Simulation summary

| Crystal | Symmetry | Method | Remark | ΔE$_{mix}$ vs. R$\bar{3}$c YAlO$_{3}$ and R$\bar{3}$c InAlO$_{3}$ [meV/atom] |
|---|---|---|---|---|
| YInAl$_{2}$O$_{6}$ | R32 | DFT (PBE) | doubtful: the cell and its end members may not have kept one structure | 12.13 |